DFT results

Q: What does DFT-r2SCAN give for tetragonal PdCs₃H₅ (P4/mbm, no. 127) (remark: without LO-TO splitting)?
A: The ω_max(Γ) is 1871 1/cm.

Task: estimate the r2SCAN+U result for triclinic MnBi₂F₁₂ (P1, no. 1).
Answer: phonon contribution to the Helmholtz free energy (T = 50 K) 52 meV atom⁻¹, phonon contribution to the Helmholtz free energy (T = 100 K) 49 meV atom⁻¹, phonon contribution to the Helmholtz free energy (T = 200 K) 35 meV atom⁻¹, phonon contribution to the Helmholtz free energy (T = 298 K) 12 meV atom⁻¹, phonon contribution to the Helmholtz free energy (T = 600 K) -96 meV atom⁻¹ and phonon contribution to the Helmholtz free energy (T = 1000 K) -297 meV atom⁻¹

Q: What does DFT-r2SCAN give for hexagonal Li₂O₂?
A: The static dielectric constant ε0 is 8.6.

Q: What does r2SCAN+rVV10 give for monoclinic PtGeSeS₂ (C2/m, no. 12) (at 600 K)?
A: The third- to second-order force ratio F3/F2 in percent at classical thermal displacements is 23, the % of heat-carrying phonon scattering from 4ph processes is 17 and the percentage contribution of tunneling to thermal conductivity is 1.